Calculations on fluorite-type lutetium dihydride (space group No. 225) with r2SCAN meta-GGA yield a formation energy per atom of -0.76 eV per atom. Measurements on it find a formation enthalpy of -49.5 kcal/mol (from dissociation pressures).

With r2SCAN meta-GGA, we obtain for brannerite-type magnesium metavanadate an elongation ratio of the Wulff shape of 1.01, a flatness of the equilibrium crystal shape of 1.355, an area fraction of the dominant facet family in the Wulff shape of 30 %, an area-averaged γ of the equilibrium crystal shape (ECS) of 0.66 J/m^2, a formation energy at a particle size of 5 nm of -2.600 eV per atom and a sphericity (Wulff construction) of 0.88.

Calculations on the (110) face of chalcopyrite magnesium silicon diphosphide with RPBE (remark: on (110), next to Mg and P) yield a RPBE activation energy for H2 dissociation from the gas phase of 0.703 eV, a transition-state energy ETS for dissociative adsorption of H2 with the RPBE functional of 0.70 eV and a DFT-RPBE energy of side-by-side H2 dissociation products of 0.66 eV.

Calculations on ordered Cd0.75Zn0.25S (space group No. 215) with r2SCAN+rVV10 yield a volume per atom of 23.5 Å³ per atom.

Calculations on the (013) face of NdSmTe3 (space group No. 62) with r2SCAN+rVV10 yield a surface energy of 0.63 J/m^2.

With r2SCAN meta-GGA, we obtain for Ti2MoIn (space group No. 225) a calculated density of 7.43 g/cm^3, an E_hull (compound itself excluded from the hull) of 96 meV/atom, a cohesive energy per atom of 4.55 eV per atom and a total DOS at the Fermi energy of 0.70 per eV per atom.

With r2SCAN meta-GGA, we obtain for a neutral nitrogen monovacancy (V_N) in SrTiN2 (space group No. 129) (N-rich) a defect formation enthalpy ΔHf of 2.94 eV.

With r2SCAN meta-GGA, we obtain for Nb3BeC (space group No. 63) a volume per atom of 13.8 Å³ per atom.

Calculations on CaNiSi2O6 (space group C2/c) with r2SCAN+U, with HSE06's ε∞ yield a frequency of the highest optical mode at the Γ point (LO–TO splitting included) of 1128 cm⁻¹.

Calculations on TlLa5Se8 (space group No. 82) with HSE06 hybrid DFT yield a calculated bandgap of 1.89 eV.

With r2SCAN meta-GGA, we obtain for the (110) face of defect chalcopyrite cadmium indium telluride (space group No. 82) a surface energy of 0.38 J/m^2.

Calculations on half-Heusler LiInGe (no spin) with r2SCAN+rVV10 yield a calculated density of 5.18 g/cm^3, a cohesive energy per atom of 3.10 eV per atom and a total DOS at the Fermi energy of 0.001 per eV per atom.

With r2SCAN meta-GGA, we obtain for U2Ru12Si7 (space group No. 174) a volume per atom of 14.7 Å³ per atom.

With rev-vdW-DF2, we obtain for ordered Ta1.5Nb0.5Se (space group No. 99) a calculated density of 11.67 g/cm^3, an E_hull (compound itself excluded from the hull) of 6 meV/atom and a total DOS at the Fermi energy of 0.60 per eV per atom.

With r2SCAN+rVV10, we obtain for SrHf(BO3)2 (space group No. 148) a formation energy per atom of -3.25 eV per atom.

Calculations on La2PI2 (space group P-3m1) with r2SCAN+rVV10 yield a formation energy per atom of -1.83 eV per atom.

Calculations on the (010) face of Ag2HgGeTeS3 (space group No. 8) with r2SCAN+rVV10 yield a surface energy of 0.46 J/m^2.

With DFT (PBEsol), we obtain for La16VSi11 (space group No. 81) a volume per atom of 27.3 Å³ per atom.

With r2SCAN meta-GGA, we obtain for the (20-1) surface of Zr6As2O (space group C2/m) a surface energy of 1.73 J/m^2.

Calculations on the (111) face of Cu19Sn16 (space group No. 1) with r2SCAN meta-GGA yield a surface energy of 0.87 J/m^2.

With HSE06, as a correction to r2SCAN+rVV10, we obtain for the (001) face of scheelite-type potassium tetraoxotechnetate(VII) (remark: about 1.1 eV less on a face of like energy) a HSE06-calculated ionization energy (IE) of 8.70 eV and an E_vac − EC (HSE06) of 3.97 eV.

Calculations on the (001) face of CoNi3Si4 (space group No. 6) (no spin) with DFT (PBEsol) yield a surface energy of 2.16 J/m^2.

Calculations on V3MoO6 (space group R-3) with r2SCAN+U yield a compression modulus of 204 GPa.

With r2SCAN meta-GGA, we obtain for the (210) face of Nb3Mo (space group No. 223) a surface energy of 2.35 J/m^2.